First-principles data

hexagonal HfClI3 [P63mc] was studied in HSE06+D3, where its calculated bandgap equals 4.13 eV.
Within SevenNet-l3i5 (machine-learned potential), orthorhombic La3Co2Sn7 [Cmmm] is found to have a formation energy from the elements of -0.59 eV atom⁻¹.
Within r2SCAN, rhombohedral Ag3Cu2NiIn2 [R3m] (under 10 GPa pressure) is found to have a calculated bandgap of 0.00 eV.
Within DSH, tetragonal HfZrSi2O8 [P-42m] is found to have a calculated lowest direct band-gap energy E_dir of 5.158 eV and a median photon energy of the optical transitions of 11.96 eV.
Within r2SCAN, tetragonal CrCo7 [P4/mmm] ((001)-plane biaxial strain: -3%) is found to have an electronic density of states near the Fermi level (within about 0.2 eV) of 0.928 states/eV per atom, a degree of spin polarisation around EF of 1.12 % and a largest single-site spin moment (m_max) of 2.432 Bohr magnetons.
Within HSE06, hexagonal Hf3Zr3PtSb2 [P-62m] is found to have an electronic density of states near the Fermi level (within about 0.2 eV) of 0.442 states/eV per atom.
Within BLYP, rhombohedral MgHg4S2Se3 [R3m] (remark: doubtful: it includes the strain energy of another functional's geometry) is found to have a formation energy from the elements of -0.49 eV atom⁻¹.
Within LDA (VWN), WCo3Si4 [R3] is found to have an electronic density of states near the Fermi level (within about 0.2 eV) of 0.731 states/eV per atom.
Within r2SCAN, Cu2GeSe3 [Fdd2] (at 6 GPa) is found to have an electronic density of states near the Fermi level (within about 0.4 eV) of 0.088 states/eV per atom.
hexagonal Mg2Sc2O5 [P63/mmc] was studied in HSE06, where its calculated bandgap equals 4.56 eV.
rhombohedral Na2LiWO3Cl3 [R3] was studied in PET-OMAD-S (machine-learned potential) (remark: without LO-TO splitting), where its highest phonon wavenumber at q = 0 (without LO–TO splitting) equals 880 cm-1.
Within PBEsol+D3(BJ), GeSiO4 [I41md] (-1.5% biaxial strain in the (001) plane) is found to have an energy difference ΔE with respect to the unstrained lattice of 6.183 meV per atom and an average in-plane stress (tensile positive) of -7.581 GPa.
orthorhombic TaNi3 [Pmmn] was studied in r2SCAN, where its longest center-to-vertex distance in the Ta coordination polyhedron equals 2.614 Å.
tetragonal LaYTi2O6 [P4/mmm] was studied in mBEEF, where its formation energy from the elements equals -3.33 eV atom⁻¹.
LiIn5S4Se4 [P-42m] (+1% uniaxial strain along [110]) was studied in PBEsol, where its energy difference ΔE with respect to the unstrained lattice equals 0.371 meV per atom and its longitudinal stress in uniaxial tension (+) or compression (−) equals 0.578 GPa.
Within PBEsol, Au2CuPbTe4 [I-42m] is found to have an a of 6.256 Å, a c lattice constant of 12.41 Å, a crystallographic density Dx of 8.036 g/cc and a mean NN distance of 2.619 Å.
monoclinic Ru2As3N [Pm] was studied in PET-MAD-S 1.6 (machine-learned potential), where its atomic volume equals 14.8 Å³ per atom.
Within HSE06+BSE, monoclinic Ba2BiTaO6 [C2/m] is found to have a n at 589 nm including e–h interaction of 2.455.
BiSbTe [Pnma] (on the lattice of BiAsTe) was studied in HSE06, where its calculated bandgap equals 0.00 eV.
Within LDA, Ca2AuO2Cl [R-3m] (+1% biaxial strain in the (0001) plane) (remark: doubtful) is found to have a harmonic average of the effective mass of holes over crystal directions of 6.385 m_e.
K2H4CoS2O10 [P-1] was studied in HSE06, where its largest single-site spin moment (m_max) equals 2.748 Bohr magnetons and its median photon energy of the optical transitions equals 16.97 eV.
Within PBEsol, tetragonal Cs2MgSnS4 [I-42m] (remark: without LO-TO splitting) is found to have a highest phonon wavenumber at q = 0 (without LO–TO splitting) of 352 cm-1.
monoclinic HfTiSiGe [P21/m] was studied in optB88-vdW, where its electronic density of states near the Fermi level (within about 0.2 eV) equals 0.437 states/eV per atom.
tetragonal Hf3Te [I-4] was studied in r2SCAN, where its electronic density of states near the Fermi level (within about 0.4 eV) equals 0.602 states/eV per atom, its shear modulus (VRH average) equals 43.18 GPa, its polycrystalline Young's modulus (Hill) equals 115.9 GPa, its second-order elastic constant C11 equals 177.6 GPa, its second-order elastic constant C12 equals 108.5 GPa and its second-order elastic constant C13 equals 78.86 GPa.